compound  functional  valence offset (film less substrate) [eV]  conduction offset (film less substrate) [eV]
cubic RbF (100)/cubic Sc<sub>2</sub>O<sub>3</sub> (110) heterojunction  r²SCAN+rVV10 with HSE06 band edges  -3.01  -0.949
cubic Cu<sub>3</sub>VSe<sub>4</sub> (110)/orthorhombic Na<sub>2</sub>PtO<sub>2</sub> (001) heterojunction  r²SCAN+rVV10 with HSE06 band edges  -0.663  -2.15